{"compound": "rhombohedral Pb2ScBiO6", "space_group": "R-3, rhombohedral", "system": "+1.5% uniaxial strain along [0001]", "method": "optPBE-vdW", "mh* (harmonic average over directions) [m_0]": 1.680}